rVV10 run on tetragonal FeS finished: density of electronic states g(E) within roughly 0.2 eV on either side of the Fermi level = 0.534 states/eV per atom, mean Fermi speed = 3.064 10⁵ m/s, G_Hill = 28.73 GPa, VRH Young's modulus = 73.07 GPa, elastic tensor component C11 = 153.7 GPa, elastic tensor component C12 = 92.36 GPa